Simulation summary

* CdIn2O4 (I41/amd), Pd substituting for In, 1 in 8: HSE06 (remark: doubtful: it includes the strain energy of another functional's geometry) substitution energy 4.18 eV
* rock-salt InAs (Fm-3m), Li substituting for In, 1 in 16: GGA-PBEsol (remark: doubtful) substitution energy -0.08 eV
* TiCu₃ (P6₃/mmc), lithium on the copper site, on 1 of 18 sublattice sites: r2SCAN+rVV10 substitution energy 0.45 eV
* rhombohedral Bi₂Se₃, hafnium on the bismuth site, on 1 of 14 sublattice sites: LDA (remark: doubtful: it includes the strain energy of another functional's geometry) substitution energy -1.86 eV
* Cu₃AsSe₄ (I4̄2m), magnesium on the arsenic site, on 1 of 4 sublattice sites: r²SCAN substitution energy -2.08 eV
* Ti₂WCuAl₈ (Amm2), iron on the aluminum site (next to 8 Al, 1 Cu, 2 Ti and 1 W), on 1 of 24 sublattice sites: r²SCAN substitution energy 0.08 eV
* Y₂PdGa (Fm3̄m), lanthanum on the yttrium site, on 1 of 16 sublattice sites: SG4 (remark: doubtful: it includes the strain energy of another functional's geometry) substitution energy 0.43 eV
* W2MoGe3Si3 (Fmm2), Zn substituting for Si (next to 1 Ge, 4 Mo, 4 Si and 1 W), 1 in 12: HSE06 substitution energy 1.34 eV
* CuZn₁₅ (P6̄m2), gallium on the zinc site (site 1 of 5), on 1 of 45 sublattice sites: HSE06 (remark: doubtful: it includes the strain energy of another functional's geometry) substitution energy 0.31 eV
* A15 Nb₃Ir, palladium on the niobium site, on 1 of 24 sublattice sites: HSE06 (remark: doubtful: it includes the strain energy of another functional's geometry) substitution energy 0.71 eV
* SnGe₃Se₃Te (R3m), antimony on the tin site, on 1 of 4 sublattice sites: r2SCAN+SOC (remark: doubtful: it includes the strain energy of another functional's geometry) substitution energy 1.23 eV
* TiV3C2P2 (P3m1), As substituting for P (next to 3 Ti and 3 V), 1 in 8: MACE-MPA-0 (machine-learned potential) substitution energy 0.52 eV
* Mg₆IrBi₂ (P31m), manganese on the iridium site, on 1 of 6 sublattice sites: r2SCAN+rVV10 substitution energy 1.62 eV
* Y3Sc2In2N7 (R3m), La substituting for Y (site 1 of 3), 1 in 9: GGA-PBEsol substitution energy 1.46 eV
* Ba₂VN₃ (Cmcm), sulfur on the nitrogen site (6-fold site), on 1 of 18 sublattice sites: r²SCAN substitution energy 0.56 eV
* Au₃CuSn₄ (P3̄m1), indium on the tin site (site 1 of 4), on 1 of 24 sublattice sites: GGA-PBEsol substitution energy -0.02 eV
* Cu3SbS4 (Pmn21), Ti substituting for Sb, 1 in 4: r²SCAN substitution energy -3.65 eV
* spinel Mg₂SiO₄, iridium on the silicon site, on 1 of 4 sublattice sites: PET-OMat-S (machine-learned potential) substitution energy 9.32 eV
* ZrSe2 (P4/nmm), As substituting for Se (8-fold site), 1 in 16: HSE06 substitution energy 1.27 eV
* Nb₁₄WPt (Cmmm), vanadium on the niobium site (site 3 of 6), on 1 of 28 sublattice sites: PET-MAD-S 1.6 (machine-learned potential) substitution energy 0.20 eV
* monoclinic ZnAs₂, gallium on the zinc site (site 1 of 2), on 1 of 16 sublattice sites: SevenNet-0+D3(BJ) (machine-learned potential) (remark: doubtful: it relaxed to a cell whose proportions differ from the given one's by over 8%) substitution energy 0.04 eV
* MgCd₂Te₃ (Cc), lead on the cadmium site (site 2 of 2), on 1 of 12 sublattice sites: GGA-PBEsol substitution energy 0.80 eV
* Sc₄Al₃N₇ (C2/m), germanium on the aluminum site (site 1 of 2), on 1 of 9 sublattice sites: r2SCAN+SOC substitution energy 3.93 eV
* Ba₄HfO₆ (R3̄c), lanthanum on the barium site (6-fold site), on 1 of 16 sublattice sites: SevenNet-l3i5 (machine-learned potential) substitution energy -2.08 eV